Computed values

Task: estimate the rev-vdW-DF2 result for the reaction Hf(cyclo[CCHCHCHCH])(CH3)2(Cp)* → Hf(CH3)2(Cp)* + cyclo[CCHCHCHCH]* on Si-terminated HfSi(210) (axes b < c < a).
Answer: Hf-C distance in the transition state (breaking bond) 3.04 Å, magnitude of the transition state's imaginary frequency (rigid slab) 47 cm-1, net Bader charge on the adsorbate in the transition state -1.12 e and zero-point correction to the forward barrier -0.03 eV